## Au_5 cluster on TiN(111) with F at 100% of the next-layer N sites, lowest form found, unreacted with the surface
r²SCAN+rVV10 results
remark: this method missed its lab check; a larger cell may hold a lower, longer shape; rests on an intact structure that is metastable against reacting with the surface; an idealized termination
ΔE of fission into supported clusters of size 3 and 2: 2.52 eV

## 5-atom tungsten nucleus on the clean α-MoO3(010) surface, lowest form found, unreacted with the surface
rev-vdW-DF2 results
remark: the same calculation in r2SCAN+rVV10 missed its lab check; may include a change of the surface itself; an atom lies within the surface; includes a change of depth between the clusters; a much lower form may have been missed; rests on an intact structure that is metastable against reacting with the surface; the program warned about an electronic state
ΔE of fission into supported clusters of size 3 and 2: -0.59 eV